Computed values

r²SCAN with semicore states predicts that a Ga atom (bonded to 4 O at 1.83 to 1.86 Å) in low-density amorphous InGaZnO4 (4.75 g/cm³) (non-defective cell, melt-quench realization 3) (remark: such values missed their lab check; a learned potential made the glass) has a ⁷¹Ga quadrupolar coupling constant C_Q of 17.2 MHz. r²SCAN+rVV10 predicts that SiMe3(NHSiMe3) adsorbed on Si(100)-(2×1), with one H on each dimer atom (coverage 0.85 per nm², intact) has a surface distortion energy of 0.00 eV, an adsorbate deformation energy of 0.00 eV, an interaction energy between the distorted adsorbate and distorted surface of -0.46 eV and a nonlocal correlation contribution to the adsorption energy (dispersion) of -0.39 eV. ωB97M-V//ωB97X-D3(BJ) predicts that the gas-phase reaction Ir(OAc)2⁻ → Ir(OAc) + OAc⁻ (remark: not checked against measurements; a ground state's spin is unsure) has a ΔE_diss(0 K) of 3.05 eV. r2SCAN gives hydrogen at an interstitial site (H_i) in Al7BN8 (space group Cm) (ordered alloy) a nearest-neighbour H–N distance, charge state +1 of 1.02 Å and a nearest-neighbour H–Al distance, charge state -1 of 1.87 Å. HSE06 on r²SCAN geometries gives an O atom (bonded to 2 In and 1 Ga; 3.73 Å from the defect) at an O vacancy holding one H (charge -1; as H on metal; the missing O was bonded to 2 In and 1 Ga; nearest metals Ga at 1.9 Å, In at 2.2 Å, In at 2.5 Å, In at 3.5 Å and In at 3.7 Å) in amorphous 3:1:1 indium-gallium-zinc oxide (remark: such values missed their lab check; a learned potential made the glass; it may ionize in a larger cell; metals trap two of the electrons, and in HSE06 such forms are almost never as stable as charge +1) a ¹⁷O quadrupolar coupling constant C_Q of 5.48 MHz. r²SCAN ΔSCF on HSE06 geometries predicts that an N atom (bonded to 2 Si at 1.62 to 1.63 Å with an angle of 130°; 0.0 Å from the defect's centre; 1.8 Å into the amorphous SiO2 from the interface) at an N dangling bond (backed by two Si) (charge -1; 1.8 Å into the amorphous SiO2 from the interface) in a stack of nitrided SiO2 layer on (001)-oriented Si (remark: atoms' shifts narrowly missed their lab check; one small model of the interface) has a N 1s core-electron binding energy (CEBE) from the Si VBM, anchored to one measured line of 394.64 eV. HSE06 at r²SCAN's lattice predicts that an iron–sulfur defect pair (FeGa–SN) in gallium nitride (charge +1, C3v symmetry, local vibrational mode: the 2nd highest of 2, 2-fold degenerate, in a phonon gap) (remark: its lab check passed, but had no case like this) has a harm. freq. of 394 cm-1. r2SCAN predicts that a chlorine–hydrogen defect pair (Cl_S–H_i) in 2H-molybdenum disulfide (2H polytype, at the measured lattice, charge 0, Cs symmetry, local vibrational mode: the 3rd highest of 5, a bend or wag of H across its bonds to Mo and Cl) has a proportion of the vibrational mode's kinetic energy localised on the hydrogen of the defect of 0.87, a fraction of the mode's kinetic energy on a Mo atom 1.62 Å from the defect's H atom of 0.09 and an angle between the c axis and the displacement of the defect H atom of 90 deg. HSE06 on r²SCAN+rVV10 geometries predicts that a free-standing α-Ga2O3(01-12) thin film (corundum, R-3c, 3 cation layers) (Miller indices referred to a 5.0 × 5.0 × 13.4 Å cell, clean surface) (remark: not checked against measurements; the k-mesh can miss a band edge) has an ionisation energy I measured to the upper of the slab's two vacuum levels of 8.46 eV, an IP (surface with the lower vacuum level) of 6.96 eV, an EA (higher-vacuum-level surface) of 4.90 eV, an electron affinity E_ea of the termination with the lower vacuum energy of 3.40 eV and a computed band gap (counting any surface states) of 3.56 eV. HSE06 on r²SCAN+rVV10 geometries gives Sb-doped antipolar orthorhombic Pbca ZrO2 with 12.5% Sb on the cation sites and 3.12% charge-compensating O vacancies on the O sites (σ = 0, single SQS configuration, Zr28Sb4O62) (remark: not checked against measurements) a computed band gap (counting any defect levels) of 3.07 eV. PBEsol + Landauer transport gives the Σ53 (6-41)[11-2] symmetric tilt grain boundary in bcc W (remark: the same calculation in r2SCAN missed its lab check) an AR of 1.20 fΩ m², a ⟨R⟩, average electron reflection probability of 52.2 % and an area-normalised Landauer conductance, G/A of 0.4367 ×10¹⁵ S/m². r²SCAN + transition-state theory predicts that H interstitial in amorphous In-Zn-O (In:Zn = 5:1) (mean value over samples) (remark: a learned potential made the glass; the activation energy is too high, to judge by measurements) has a common logarithm of the defect's diffusion coefficient in cm² s⁻¹, charge state +1, 100 °C of -17.2, a common logarithm of the defect's diffusion coefficient in cm² s⁻¹, charge state +1, 200 °C of -13.9, a common logarithm of the defect's diffusion coefficient in cm² s⁻¹, charge state +1, 300 °C of -11.8 and a common logarithm of the defect's diffusion coefficient in cm² s⁻¹, charge state +1, 400 °C of -10.3. HSE06 on r²SCAN+rVV10 geometries gives a free-standing (-101) film of 8 cation layers cut from monoclinic (P21/c) HfO2 (at +3% biaxial strain, bare) (remark: not checked against measurements) a specific surface energy (mean of both faces, relative to the equally strained crystal) of 1.33 J m⁻², a ΔE vs. unstrained bulk m-phase (P21/c) of 460.8 meV per cation, an energy of the bulk counterpart under the same strain above the strain-free bulk P21/c phase of 78.8 meV per cation and a magnitude of the vacuum potential step across the slab of 0.00 eV. r²SCAN+rVV10 predicts that the band of the rock of CH3 bonded to N (the 3rd highest in wavenumber of 3 such; 4 modes per cell) at the reacting site before the step O-H* + O-Hf(C5H5)(NMe2)2* → (O)2Hf(C5H5)(NMe2)* + HNMe2 (earlier: HfCp(NMe2)3 binds at O-H and loses NMe2 as HNMe2) on a-SiO2 terminated by OH at an areal density of 4.1 nm⁻² (cell area 1.5 nm²) (remark: such values missed their lab check in r2SCAN+rVV10; one small patch, and a learned potential made the glass) has a harmonic wavenumber of the lowest mode in the band of 1066 cm-1, a harmonic vibrational frequency of the band's highest mode of 1102 cm-1, a harmonic IR band position for out-of-plane polarization of 1080 cm-1 and a harmonic vibrational wavenumber for polarisation in the surface plane of 1070 cm-1. harmonic transition-state theory on r²SCAN+rVV10//rev-vdW-DF2 gives the elementary step BH2* + * → BH* + H* on Mo(111) (remark: the same calculation in rev-vdW-DF2 missed its lab check on barriers) a log₁₀ of the forward rate constant k_f (s⁻¹) at 200 °C of 8.9, a log₁₀ of the forward rate constant k_f (s⁻¹) at 300 °C of 9.6, a log₁₀ of the forward rate constant k_f (s⁻¹) at 400 °C of 10.2 and a lg(k_rev/s⁻¹) at 300 °C, site-normalised, unit coverages of 8.7. scalar-relativistic PBE0 gives a pair of neutral Sc and Ru atoms in vacuum (state: lowest found, energy reference: free atoms) (remark: not checked against measurements) a pair potential V(r) at r = 1.2 Å of 33.52 eV, a pair potential V(r) at r = 1.3 Å of 17.60 eV, a pair potential V(r) at r = 1.4 Å of 7.872 eV, a pair potential V(r) at r = 1.5 Å of 2.164 eV, a pair potential V(r) at r = 1.6 Å of -0.963 eV and a pair potential V(r) at r = 1.8 Å of -3.022 eV. G₀W₀@r²SCAN + r²SCAN relaxation energies predicts that P on Mg's site in rutile MgF2 (space group P42/mnm) (remark: a charge may not be stable; the host's gap may be too narrow; not converged with the cell's size; not checked against measurements) has an E(0/−1) - E_VBM of 9.23 eV and an E(−1/−2) - E_VBM of 9.82 eV. PW6B95-D3(BJ)//ωB97X-D3(BJ) predicts that the abstraction SiF4(g) + SiH3(g) → SiF3(g) + SiH3F(g) has a molar reaction enthalpy Δ_rH at T = 298 K of 50.6 kJ mol⁻¹. harmonic transition-state theory on rev-vdW-DF2 predicts that scission of surface-bound CCCC into surface-bound CCC and a carbon adatom on the Ni/Si termination of NiSi(111) (remark: this method missed its lab check on barriers; the saddle has no imaginary mode on a rigid slab; the surface itself rearranges; the barrier may be too low, as DFT didn't follow the whole path; the barrier may be far too high, as the path may not begin at the reactant's lowest pose) has a log₁₀ of the forward rate constant k_f (s⁻¹) at 200 °C of -4.0, a log₁₀ of the forward rate constant k_f (s⁻¹) at 300 °C of -1.0 and a log₁₀ of the forward rate constant k_f (s⁻¹) at 400 °C of 1.1. LDA predicts that a (111) superlattice of perovskite SrTiO3 and SrZrO3 (2 and 2 cation planes in turn, stress-free, space group Pc, pseudocubic axes a ≤ b ≤ c, single domain at 0 K and fixed strain) (remark: the same calculation in r2SCAN+rVV10 missed its lab check; omits the quantum motion that keeps real SrTiO3 non-polar) has a k value normal to the layers between fields of ±1 MV/cm of 70.7, a polarization induced by 1 MV/cm (normal to the layers, in the stiffer sense) of 6.00 μC/cm², an energy density stored at 1 MV/cm (normal to the layers, in the stiffer sense) of 2.96 J/cm³, a polarization induced by 1 MV/cm (normal to the layers, in the softer sense) of 6.35 μC/cm² and an energy density stored at 1 MV/cm (normal to the layers, in the softer sense) of 3.19 J/cm³. DLPNO-CCSD(T)/CBS//B3LYP-D4 plus ωB97M-V/SMD solvation with no outer waters gives ligand exchange between [MoO2(O2)2]²⁻ and H2O2 in water (yielding [MoO(O2)3]²⁻ + H2O) (ligand, in any protonation state: peroxide) (remark: not checked against measurements, and ωB97M-V/SMD's mean absolute error on binding constants is 8.1 log units) a logarithm of the equilibrium constant (log_10 K) at 25 °C of 3.0. LAK on r²SCAN geometries predicts that an O atom (bonded to 1 Ga and 2 Zn; 3.23 Å from the defect) at an O vacancy (charge +2; the missing O was bonded to 2 In and 2 Zn; nearest metals Zn at 2.3 Å, In at 2.6 Å, Zn at 2.8 Å, In at 2.8 Å and Ga at 3.1 Å) in amorphous 5:1:3 indium-gallium-zinc oxide (remark: such values missed their lab check; a learned potential made the glass; includes a lasting rearrangement of the glass) has a ¹⁷O quadrupolar coupling constant C_Q of 4.28 MHz. RPBE ΔSCF on r²SCAN+rVV10 geometries predicts that an N atom (bonded to C and N, and to Ru of the surface) of intact adsorbed benzotriazole on clean RuAl(110) (coverage = 1.00/nm2) (remark: its lab check passed, but had no case like this) has a N 1s core-level binding energy relative to E_F (calibrated against one experimental peak) of 399.31 eV. r²SCAN-D4//ωB97X-D3(BJ) predicts that the dipolar dissociation (DD) of an isolated SiCl3(NSi2H6) molecule by electron impact to give SiCl3⁻ and isomerized NSi2H6⁺ (remark: not checked against measurements) has a thermochemical onset at 0 K of 7.89 eV.